Calculated properties

## zincblende aluminum arsenide(110) slab (F-43m), 10.1 Å slab
HSE06 results
electron affinity χ: 4.34 eV
experimental value: AlAs (F-43m): electron affinity = 3.5 eV (approximate value)

## tin selenide, two-dimensional (2D) nanosheet
revTPSS results
electron affinity χ: 3.34 eV

## zincblende cadmium sulfide(110) slab (F-43m), 6.2 Å slab
PBE+D3 results
electron affinity χ: 4.11 eV
experimental value: CdS (P63mc): electron affinity = 4.5 eV (approximate value)

## antimony telluride, two-dimensional (2D) nanosheet, at an in-plane biaxial strain of -0.5%
PW91 results
electron affinity χ: 3.83 eV

## In8Te4Se3S, two-dimensional (2D) nanosheet
PBE+D3(BJ) results
remark: doubtful
electron affinity χ: 3.85 eV

## WMoTeS3, sheet
PBE results
remark: doubtful
electron affinity χ: 4.72 eV

## stishovite (SiO2) (P42/mnm), (110) surface, 11.9 Å film
r2SCAN results
electron affinity χ: 3.46 eV
experimental value: SiO2 (amorphous): electron affinity = 0.9 eV (298 K)

## BiLaOSe2(100) slab (P4/nmm), 8.2 Å slab
PBEsol results
electron affinity χ: 4.23 eV

## magnesium orthostannate(100) slab (Pbam), 5.2 Å slab
r2SCAN results
electron affinity χ: 4.30 eV

## Ge2SiC3(010) slab (Cm), 9.6 Å slab
HSE06 results
electron affinity χ: 4.45 eV

## AlBN2(010) slab (Cm), 6.8 Å slab
PBEsol results
electron affinity χ: 2.72 eV

## ZrCdN2(10-10) slab (R-3m), 3.8 Å slab
PBEsol results
electron affinity χ: 4.34 eV